Li₂MnBr₄ in Cmmm, #65 by HSE06+BSE => binding energy of the first direct exciton 1.103 eV, lowest bright exciton energy 4.388 eV, index of refraction at 589 nm (excitons included) 1.948
NaAgCd₂In₂S₆ in Pm, #6, 1/1 superlattice by HSE06 => computed bandgap energy 1.48 eV